Calculated properties

At the DFT (LDA) level, Rb2CsTcO4 (I-4, No. 82) shows a mean electron mass of 1.39 m_e. According to DFT-HSE06, ScZnAsO (R-3m, No. 166) (at the lattice parameters of YZnAsO) has a mean distance to the nearest neighbour of 2.222 Å and a mean distance from the Sc site to its 4 nearest neighbours of 2.248 Å.